First-principles data

With RPBE, we obtain for NiSmSi3(131) surface (space group Cmmm) (remark: on (131), next to Ni) a DFT-RPBE CH4 dissociation barrier starting from the gas-phase molecule of 1.286 eV and a RPBE transition-state energy for CH4 dissociation of 1.29 eV.
With DFT-r2SCAN, we obtain for Zr5O2N(311) surface (space group C2/c) (remark: on (311), with the saddle 0.43 eV below the gas) a r2SCAN H2(g) dissociative chemisorption barrier of 0 eV.
Calculations on ZnAg2F4 (space group Pbam) with G0W0 with spin-orbit coupling yield a theoretical energy band gap of 3.21 eV.
With r²SCAN+U, we obtain for RuNi15Sr16O48 (space group P1) a crystal density of 5.37 g/cc and a decomposition energy (negative if stable) of 16 meV atom⁻¹.